DFT results

Task: estimate the PET-OMat-S (machine-learned potential) result for Ga6AlIn5As3Sb9 (space group Cm, monoclinic).
Answer: Voigt–Reuss–Hill shear modulus 24.04 GPa, Young's modulus (Voigt–Reuss–Hill average) 60.83 GPa, highest Γ-point phonon frequency of the simulation cell 298.0 cm-1, mixing energy relative to Ga2Al2AsSb3 and Ga2In2AsSb3 in the R3m structure -1.424 meV/atom, Poisson's ratio (Hill) 0.265 and theoretical Vickers hardness (Hv, empirical model) 3.631 GPa

When bulk SbO2 (phase not stated) is measured, the optical gap is 2.95 eV (UV spectroscopy).
Q: What does DFT (PBEsol) give for the (001) surface plane of clinocervantite (antimony tetroxide) (slab thickness = 3.9 Å)?
A: The computed band gap is 0.00 eV.

Task: estimate the HSE06 hybrid DFT result for a neutral P vacancy defect (VP) in Al3PAs2 (space group P3m1, trigonal) (24-atom host supercell).
Answer: computed width of the largest electronic gap close to EF 0.540 eV and computed energy separation between the highest filled and lowest empty states 0.000 eV

Task: estimate the DFT (PBEsol) result for Hf2ZrCN2 (space group Pm, monoclinic).
Answer: atomic volume 11.8 Å3/atom

Q: What does SevenNet-0 (machine-learned potential) give for the (111) surface of Mo3Ni (space group Pm-3m) (6.6 Å film)?
A: The surface energy is 2.42 J/m2.

Task: estimate the DFT-LDA result for Te on the Se site (TeSe) (site 4 of 4) in In3GaSe4 (space group P3m1, trigonal) (substituted fraction x = 1/16) (remark: doubtful: it includes the strain energy of another functional's geometry).
Answer: ΔE_sub 0.56 eV

Q: What does DFT (PBE) give for a freestanding sheet of In8Se4TeS3?
A: The computed band gap is 1.49 eV.

As measured, Si3N4 (amorphous) has an electron affinity of 2.1 eV.
Q: What does DFT (PBEsol) give for the (0001) surface plane of β-silicon nitride (space group P6_3/m, hexagonal) (slab thickness = 4.4 Å)?
A: The conduction band minimum below the vacuum level is 4.77 eV.

Q: What does PBE0@PBE give for a freestanding sheet of Hf3Zr2S9Se (space group Cm, monoclinic) (number of layers: 1)?
A: The E_vac − E_VBM is 7.11 eV.

Task: estimate the AM05 result for Ga4Al4N4AsP3 (space group R3m, rhombohedral) (remark: doubtful: it includes the strain energy of another functional's geometry).
Answer: mixing energy relative to GaAlNP and GaAlNAs in the R3m structure 3.308 meV/atom

Q: What does DFT (PBE) give for Sn on the Al site (SnAl) (5-fold site) in Al2SiO5 (space group Pnnm, orthorhombic) (substituted fraction x = 1/8) (remark: doubtful)?
A: The net μ_spin per cell is 0.500 Bohr magnetons and the largest local magnetic moment (spin contribution) is 0.176 Bohr magnetons.

Task: estimate the rev-vdW-DF2 result for CdSnI3Br (space group Cm, monoclinic).
Answer: hole eff. mass (directional harmonic avg.) 0.942 mₑ